compound	space group	case	theory	result
Sc<sub>3</sub>Ni<sub>2</sub>Zn	P4/mmm	+1.2% (100) biaxial strain	HSE	lowest optical phonon frequency at Γ (imaginary shown as negative) 89.91 cm^-1
InAl<sub>3</sub>N<sub>3</sub>As	Pm	-	PET-OMAD-S (machine-learned potential)	lowest optical phonon frequency at Γ (imaginary shown as negative) 79.85 cm^-1
RbLiSnCl<sub>6</sub>	P312	under biaxial strain of +1.6% in the (0001) plane, other dimensions fixed	GGA-PBEsol	lowest optical phonon frequency at Γ (imaginary shown as negative) 42.54 cm^-1
Ru2O3	C2/c	-	GGA-PBEsol	lowest optical phonon frequency at Γ (imaginary shown as negative) -83.87 cm^-1
Ta<sub>3</sub>W<sub>2</sub>Co	P4/mmm	-	GGA-PBEsol	lowest optical phonon frequency at Γ (imaginary shown as negative) 68.64 cm^-1
Rb<sub>3</sub>CuI<sub>2</sub>	Immm	under biaxial strain of +1.5% in the (001) plane, other dimensions fixed	r²SCAN	lowest optical phonon frequency at Γ (imaginary shown as negative) 36.40 cm^-1
HfZr<sub>3</sub>Pd<sub>2</sub>	P4mm	at 2 GPa	HSE	lowest optical phonon frequency at Γ (imaginary shown as negative) 67.56 cm^-1
Mg<sub>2</sub>STe	I-42d	at 1 GPa	GGA-PBEsol	lowest optical phonon frequency at Γ (imaginary shown as negative) 60.39 cm^-1; isotropic average of the lattice thermal conductivity tensor at 300 K 5.733 W/m·K; lattice thermal conductivity κ<sub>⊥</sub> (normal to c) at 300 K 5.807 W/m·K; c-axis lattice thermal conductivity at 300 K 5.585 W/m·K; mean κ<sub>lat</sub> of the monoisotopic crystal at T = 300 K 5.902 W/m·K
Pb<sub>4</sub>CdS<sub>3</sub>Se<sub>2</sub>	I4mm	+0.75% (110) biaxial strain	r²SCAN	lowest optical phonon frequency at Γ (imaginary shown as negative) -42.94 cm^-1
niobium(IV) telluride	R3m	-	rVV10	lowest optical phonon frequency at Γ (imaginary shown as negative) 92.35 cm^-1
MgCdSc<sub>8</sub>Zr<sub>2</sub>	I4/mmm	+0.8% (110) biaxial strain	r²SCAN	lowest optical phonon frequency at Γ (imaginary shown as negative) 70.71 cm^-1
La<sub>4</sub>Lu<sub>2</sub>O<sub>9</sub>	P3m1	-	r²SCAN	lowest optical phonon frequency at Γ (imaginary shown as negative) 46.13 cm^-1